Simulation summary

## orthorhombic Cs3Ag2Cl3Br2 (space group #69), tellurium at the chlorine position (next to 6 Cs), 1/9 substitution
vdW-DF2 results
remark: doubtful
net spin magnetization integrated over the cell: 0.311 μB

## tetragonal MnFe7 (space group #139), (1 0 0) face, film thickness 7.9 Å
r2SCAN meta-GGA results
net magnetization: 2.9 μ_B/atom

## tetragonal CaLaS2 (space group #123), (1 1 0) face, film thickness 17.2 Å
r2SCAN+SOC results
workfunction: 1.9 eV

## orthorhombic InSb3S6 (space group #36)
rVV10 results
remark: doubtful
electron effective mass: 0.33 m0